Simulation summary

We ran DFT (r2SCAN) on an In atom (neighbours O at 2.09, 2.14, 2.17, 2.19, 2.22 and 2.50 Å; nearest metal Zn at 2.96 Å; 4.31 Å from the defect) at an O vacancy holding one H (charge 0; as H on metal; the missing O was bonded to 3 In and 1 Ga; nearest metals Ga at 1.9 Å, In at 2.3 Å, In at 2.5 Å, In at 2.8 Å and In at 2.9 Å) in amorphous InGaZnO4 of low density (5.53 g/cm³) (remark: a learned potential made the glass; this form is never the stable one in HSE06) and found that its s-orbital spin population in the atom's PAW sphere is 0.001 electrons, its p spin population ρp inside the atom's PAW sphere is 0.001 electrons and its d-orbital spin population in the atom's PAW sphere is 0.001 electrons.